Computed values

Ru(10-10) with 1.1 O/nm² on the terrace, etch step *RuO3 + *O → RuO4(g) (the Ru is an adatom, and takes O from the terrace), in-plane supercell area: 0.92 nm2 by transition-state theory on RPBE//r2SCAN+rVV10 (remark: not checked against measurements; a higher saddle may lie on the way; its electronic state is in doubt; r2SCAN+rVV10's magnetism here may be an artefact; the products lie above the transition state; the saddle may be that of another motion) -> log10(k/s⁻¹) for barrier crossing at 25 °C 2.8, log10(k/s⁻¹) for barrier crossing at 250 °C 7.1, log10(k/s⁻¹) for barrier crossing at 600 °C 9.4
gas-phase dissociation Nb(O)HEt2⁺ (rearranged) → NbHEt2⁺ + O by ωB97M-V//ωB97X-D3(BJ) (remark: not checked against measurements; unsure, as CCSD(T) disagrees) -> dissociation energy (T = 0 K) 6.84 eV